DFT results

r2SCAN gives TaNiIrGa (space group I-4m2) an unscreened Drude ħω_p of 1.53 eV, a lowest of the three principal unscreened plasma energies of 1.15 eV, a first (lowest) plasmon energy of 19.10 eV, an absorptance averaged over the solar spectrum in the opaque limit of 45 %, a visible light transmission (VLT) through a 10 nm film of 15 % and a spectral extent of optical hyperbolicity of 0.00 eV.

r2SCAN gives Ba2SmBiO6 (space group R-3) an effective mass of conduction electrons within the a–b plane of 0.48 m0 and an electron effective mass along the c axis of 0.50 m0.

r²SCAN+rVV10 gives C6H3Li2N3O7 (space group P2_1) an average electron effective mass of 4.40 m0.

r2SCAN gives ScZr (space group Pnma) a lightness (L*) of 80, a CIELAB a* of 2, a CIELAB b* of -3 and a chroma in the CIE L*a*b* colour space of 4.

r2SCAN predicts that CaTa4S8 (space group P6_3/mmc) has a real part of the dielectric function at 633 nm of 9.1 and an absorptive part ε2 of the complex permittivity for 633 nm light of 1.7.

r2SCAN predicts that BaCuMgF7 (space group P2_1/c) has a modulus of elasticity in shear of 34.8 GPa, a Young's modulus of 88.9 GPa, a Poisson's ratio of 0.28, a density of 4.69 g/cm³, a bulk modulus under hydrostatic loading of 66.3 GPa and a universal anisotropy factor AU of 0.47.

r²SCAN+U gives InGeMoO6 (space group P42nm) an occupation n_4p per Ge atom of 0.9, a mean energy of the filled germanium 4p states measured from the valence band edge of -5.18 eV, an occupation n_4d per Mo atom of 3.5, a mean energy of the filled molybdenum 4d states measured from the valence band edge of -3.98 eV, an occupation n_2p per O atom of 4.9 and a mean energy of the filled oxygen 2p states measured from the valence band edge of -3.13 eV.

r²SCAN+rVV10 gives AsP3 (space group Pm) a closest P–P contact distance of 2.24 Å and a nearest-neighbour bond length d(As–P) of 2.33 Å.